| formula | symmetry | theory | remark | result |
|---|---|---|---|---|
| SnFe2Sc6 | Immm | r²SCAN | - | magnetic ordering (Curie) temperature 371 K; TMF 718 K; paramagnetic Curie–Weiss temperature 696 K; spin-wave bandwidth 328 meV |
| FeZn8 | Immm | r²SCAN | - | computed E_gap 0.00 eV |
| Ag2BaSe2 | Pnma | r2SCAN+rVV10 | - | mean Bader charge on silver atoms 0.21 e; mean Bader charge on barium atoms 1.45 e; mean Bader charge on selenium atoms -0.93 e |
| TaAcPbO6 | P-31c | r²SCAN | - | computed Eg (direct) 2.59 eV; computed Eg^SOC 2.56 eV |
| Na2Ta2P6O21 | P63/m | HSE06 | - | computed Eg (direct) 5.22 eV; computed Eg^SOC 5.17 eV; computed direct band gap with SOC 5.17 eV |
| 6-MnP4 | P-1 | r²SCAN | - | NN P–P separation 2.18 Å; closest Mn–P contact distance 2.20 Å |
| Ga3Ir2RhZr3 | P-62m | r²SCAN | - | CIELAB lightness 77; redness (a*) -4; b* coordinate in CIELAB colour space -1; CIELAB chroma C* 4 |
| PtPd6Ca2SrB2 | R-3m | r²SCAN | - | strontium 4d density of states at the Fermi energy per eV per strontium atom 0.12; calcium 3d density of states at the Fermi energy per eV per calcium atom 0.17; palladium 4d density of states at the Fermi energy per eV per palladium atom 0.10; platinum 5d density of states at the Fermi energy per eV per platinum atom 0.14; boron 2p density of states at the Fermi energy per eV per boron atom 0.30 |
| Ca4SbNSe | Cmcm | r2SCAN+rVV10 | - | computed E_gap 1.09 eV |
| L21 InNi2U | - | r²SCAN | - | interband imaginary permittivity ε″ at 0.5 eV 96; interband imaginary permittivity ε″ at 0.75 eV 73; interband imaginary permittivity ε″ at 1 eV 38; interband imaginary permittivity ε″ at 1.25 eV 22; interband imaginary permittivity ε″ at 1.5 eV 18; interband imaginary permittivity ε″ at 2 eV 17 |
| CrDyB4 | Pbam | r²SCAN | - | C11 521 GPa; C12 65.3 GPa; C13 72.6 GPa; C22 518 GPa; C23 78.1 GPa; C33 403 GPa |
| Na2BCl5 | Cm | r2SCAN with spin–orbit coupling | - | valence-band spin splitting Δv 1 meV; energy separation of the spin-split conduction bands 2 meV |
| VLiSeS | P63mc | r²SCAN | - | distance to the convex hull 55 meV per atom; E_coh per atom 4.15 eV/atom; volumetric mass density 4.29 g cm⁻³ |
| Mg2Ag3Zn | Cmmm | r²SCAN | - | volume 17.1 Å³/atom |
| C14H12N2O4 | P-1 | r2SCAN+rVV10 shifted to the HSE06 gap | - | optical absorption edge at 1 μm⁻¹ (direct transitions only) 4.24 eV; computed absorption edge offset above Eg 0.28 eV; optical absorption edge at 10 μm⁻¹ (direct transitions only) 4.31 eV; direct optical absorption coefficient α at λ = 589 nm 0.00 per μm; ideal solar cell efficiency η (thickness L = 0.5 μm, direct absorption) 0.0 % |
| Zn4Pd13Nd6 | Im-3m | r²SCAN | 4f levels left out | computed E_gap 0.00 eV |